Compound  Symmetry  Case  Theory  Remark  Calculated band gap E$_g$ [eV]
SnTi$_3$  Pm$\bar{3}$m, No. 221  under biaxial strain of +0.8% in the (001) plane  HSE12s  -  0.00
Ga4N3P  R3m  at 8 GPa  DFT-r2SCAN  -  0.00
AgI3  R-3m  -  CAM-B3LYP  -  3.47
PtTi$_3$S$_8$  P$\bar{3}$m1, No. 164  -  HSE06+D3  -  0.80
CuFeSr$_2$P$_2$  P$\bar{6}$m2, No. 187  -  r2SCAN+SOC  not the ground state  0.00
MoPbF$_6$  R$\bar{3}$, No. 148  -  GAM  doubtful: the gap is so narrow that the bands may be crossed or inverted  0.11
ZnCdMg$_2$Te$_4$  I$\bar{4}$2m, No. 121  -  DFT-HSE06  -  2.42
Ga$_4$BP$_5$  R3m, No. 160  at a pressure of 6 GPa  DFT-HSE06  -  1.53
FeMn$_3$Ge$_2$F$_{12}$  C2, No. 5  -  PBE0  -  4.67
Mn$_3$CrTa$_2$  R$\bar{3}$m, No. 166  spin-parallel state  AM05  -  0.00
Hg$_3$PbS$_3$Te  R3m, No. 160  in the PbCd$_3$S$_3$Te lattice  DFT-r2SCAN  doubtful: the gap is so narrow that the bands may be crossed or inverted  0.11
C34H44  P-1  at 3 GPa  HISS  -  2.07
Ca4TeSF4  Cmmm  +2.4% uniaxial strain along [010]  B3PW91  -  3.66
SnNiRhSc  F$\bar{4}$3m, No. 216  -  LDA (VWN)  -  0.00
Ge$_2$TeSe$_6$  C2/m, No. 12  -  r2SCAN+rVV10  -  0.00
WHfN  P4/nmm, No. 129  -  BEEF-vdW  -  0.00